Computed values

We ran HSE06 on an O vacancy near the interface in HfO2/SiO2/Si(001) (a-SiO2, 2.3 Å from interface 3, the 2nd SiO2/HfO2 interface, site with 2 Si neighbours) (remark: one site in one model; includes a wider rearrangement of the stack; not converged with the cell's size; this method missed its lab check) and found that its defect effective U parameter centered on charge state +1 is -2.10 eV.
When near-interfacial O_i defect in an a-HfO2/a-In2O3 stack (1.7 Å into the amorphous HfO2 from interface 2, bonded to 2 In + 1 O at charge +2, bonded to 2 Hf + 1 In at charge -2) is calculated with TASK (remark: one site in one model; the defect moves or rebonds away from this site; not converged with the cell's size; its depth differs with its charge; the same calculation in HSE06 missed its lab check), the defect effective U parameter centered on charge state 0 is 1.16 eV.
When Ga_As near the Al2O3/As-terminated GaAs(001) interface (3.4 Å into the GaAs from interface 2, the lower As-terminated (001) face of GaAs against Al2O3, at a site bonded to 4 Ga) is calculated with HSE06 (remark: one site in one model; not converged with the cell's size; this method missed its lab check), the defect effective U parameter centered on charge state -1 is 0.31 eV.
When interstitial H near the HfO2/Ge(001) interface (0.2 Å into the Ge from interface 1, the upper (001) face of Ge against HfO2, bonded to 1 O at charge +1, bonded to 1 O at charge -1) is calculated with r2SCAN (remark: one site in one model; includes a wider rearrangement of the stack; its rebonding leaves an atom further out short of a bond; the H stays a proton, with its electrons on the stack's own atoms; the same calculation in HSE06 missed its lab check), the defect effective U parameter centered on charge state 0 is -3.63 eV.